First-principles data

Sn at the (221)[1-10] Σ9 STGB of bcc Mo, on Mo sites, solute coverage 3.36 atoms/nm²; r2SCAN; smallest distance between an tin atom and any molybdenum atom: 2.83 Å; q_Bader(Sn solute): -0.08 e; increase in normal expansion over the pure, solute-free grain boundary: 0.14 Å